[RPBE//rev-vdW-DF2] reaction Mo((CH3)3CNH)((CH3)3CN)(NH2)* → Mo((CH3)3CN)2(NH2)* + H* on Mo/N-terminated β-Mo2N(001) (remark: the program warned about an electronic state; the barrier may be too low, as DFT didn't follow the whole path): activation barrier from the adsorbed reactant = 0.71 eV